First-principles data

Within DFT-PBEsol, AlMo8 [I4/mmm, No. 139] is found to have a softest optical mode frequency at q = 0 (negative if unstable) of 132.8 cm^-1. Within DFT-PBEsol, Nb2WSi3C6 [P3m1] (+2.25% shear strain between [11-20] and [0001]) is found to have a calculated electronic band gap of 0.00 eV. V2CoNiSi2 [P-4m2, No. 115] (-1% biaxial strain in the (001) plane) was studied in DFT-PBEsol (remark: doubtful), where its spin polarization near the Fermi level equals 17.75 %. LuRu2GeSi [I4mm, No. 107] was studied in DFT-r2SCAN, where its volume equals 16.7 Å3/atom.